Compound & Symmetry & Case & Method & Remark & Smallest-magnitude principal value of the ²⁷Al hyperfine tensor [MHz] & Intermediate-magnitude principal value of the ²⁷Al hyperfine tensor [MHz] & ²⁷Al principal hyperfine constant Aii (largest in magnitude) [MHz] \\
\hline
theta-Al2O3 & C2/m & vacancy of O, charge +1, spin 1/2, on the O site with 3 Al at a mean 1.83 Å, about Cs symmetry, nucleus: Al with 5 O at 1.84 to 1.97 Å, 3.43 Å from the atom with the most spin, mean of 2 alike & HSE06 & this charge is never the stable one; the isotropic part lacks core polarization & 36.6 & 36.7 & 54.3 \\
wurtzite AlN & P63mc & Si on N's site, charge +1, spin 1, about Cs symmetry, nucleus: Al with 3 N at 1.84 to 1.87 Å and 1 Si at 2.31 Å, 2.31 Å from the atom with the most spin, mean of 2 alike & HSE06 & the isotropic part lacks core polarization & 25.0 & 25.6 & 51.4 \\